Hg3Ga2Te5Br2 (No. 38) was studied in r2SCAN with spin-orbit coupling, where its Rashba parameter at the conduction band minimum (r2SCAN) equals 1.30 eV Å, its single-axis share of the spin texture at the conduction band minimum in r²SCAN equals 96 %, its overall weight of one spin axis in the CB-edge spin texture with the r2SCAN meta-GGA equals 96 % and its r2SCAN VBM valley splitting equals 0.000 meV.
KNaPb2O3 (No. 5) was studied in r2SCAN with spin-orbit coupling, where its Rashba parameter at the conduction band minimum (r2SCAN) equals 1.48 eV Å, its single-axis share of the spin texture at the conduction band minimum in r²SCAN equals 41 %, its overall weight of one spin axis in the CB-edge spin texture with the r2SCAN meta-GGA equals 41 % and its r2SCAN VBM valley splitting equals 0.000 meV.
SrCa2PN (No. 9) was studied in r2SCAN with spin-orbit coupling, where its Rashba parameter at the conduction band minimum (r2SCAN) equals 0.01 eV Å and its r2SCAN VBM valley splitting equals 0.000 meV.
Ba2PtH2S (No. 187) was studied in r2SCAN with spin-orbit coupling, where its Rashba parameter at the conduction band minimum (r2SCAN) equals 0.23 eV Å, its single-axis share of the spin texture at the conduction band minimum in r²SCAN equals 64 %, its overall weight of one spin axis in the CB-edge spin texture with the r2SCAN meta-GGA equals 36 % and its r2SCAN VBM valley splitting equals 0.000 meV.
Within r2SCAN with spin-orbit coupling, K3Sn3BiAs2 (No. 36) is found to have a Rashba parameter at the conduction band minimum (r2SCAN) of 1.79 eV Å, a single-axis share of the spin texture at the conduction band minimum in r²SCAN of 78 %, an overall weight of one spin axis in the CB-edge spin texture with the r2SCAN meta-GGA of 76 % and a r2SCAN VBM valley splitting of 0.000 meV.